* tetragonal Cd$_5$OS$_4$ in I-4, tetragonal, temperature: 600, bands: hse06, carriers: electrons, doping: 19: strained cells' stresses (r2SCAN+rVV10) longitudinal elastic constant supplied to AMSET 91 GPa
* Ag2BeSiTe4 in I-4: strained cells' stresses (r2SCAN) longitudinal elastic constant supplied to AMSET 77 GPa